{"compound": "NaHSe", "space_group": "P4/nmm, No. 129", "method": "rev-vdW-DF2", "remark": "without LO-TO splitting", "maximum zone-center phonon frequency (no LO-TO splitting) [cm^-1]": 2266}